Simulation summary

- Mo1 O9 Re2 in P4/mmm, No. 123: PET-OMat-S (machine-learned potential) incompressibility 223 GPa